DFT results

Calculations on S_{Si} in 4H-SiC (4H polytype, charge -2, C1 symmetry, atom: the defect's S, with 2 C as neighbours) with r2SCAN yield a C-S-C angle of 119 degrees.